Simulation summary

TaNbWS6 (Cm); rev-vdW-DF2; energy of formation: -1.0 eV per atom
Cr3PtN (P-4m2); r2SCAN meta-GGA; energy of formation: -0.5 eV per atom
CrAg₅P (chromium silver phosphide) (P4/mmm); r2SCAN meta-GGA (remark: not the ground state; doubtful: it includes the strain energy of another functional's geometry); energy of formation: 0.2 eV per atom
Rb₂AuCuSe₂ (rubidium gold copper selenide) (C2/m); PET-OMAD-S+D3(BJ) (machine-learned potential); energy of formation: -0.6 eV per atom
MoWCo₃ intermetallic (Cc); BLYP (remark: doubtful: it includes the strain energy of another functional's geometry); energy of formation: 0.1 eV per atom
TaSn₂ intermetallic (Fddd); OFR2; energy of formation: 0.0 eV per atom
YRuZn4 (F-43m); GGA-PBEsol; energy of formation: -0.3 eV per atom
La₂FeAlSe₆ (lanthanum iron aluminum selenide) (Fm3̄m); r2SCAN meta-GGA; energy of formation: -1.2 eV per atom